First-principles data

At the DFT-r2SCAN level, Cu substituting for Co at the coincidence interface of Si-terminated CoSi2(111) with Ti(0001) (solute coverage 1 atom per 0.86 nm², 7:12 coincidence cell, 10.9° rotation, Ti strained -2.2% and -2.2%) (remark: not checked against measurements; an idealized interface, with no sites tried inside the Ti; the partner has distorted; the fracture surfaces are metastable; the host has moments that may be an artifact; the interface was relaxed in a higher electronic state; the conductor would break within itself first) shows an E_FS^seg, bulk CoSi2 substitutional site to CoSi2 fracture surface (negative if bound) of -0.58 eV.